NiBi2 on ZnO(0001); r²SCAN with HSE06 band edges (remark: this method failed its lab check); barrier height ΦBn: -0.69 eV; barrier height ΦBp: 3.19 eV